Calculated properties

When a surface Ga atom (bonded to 5 O; 1.8 Å below the adsorbate-free surface's top heavy atom) beside reacted SiH2Cl2 (split into SiH2 (on O) and 2 × Cl (on Ga)) on pristine (010) facet of β-phase Ga2O3 (coverage 0.73 per nm²) is calculated with PBEsol ΔSCF on r2SCAN+rVV10 geometries (remark: its lab check passed, but had no case like this; the surface is metastable, as it has a lower form; its calibration, in a metal, may not carry over; other products may be lower), the Ga 2p3/2 core-level binding energy (CLBE, from the surface's pre-adsorption vacuum level, aligned to one measured peak) is 1123.56 eV.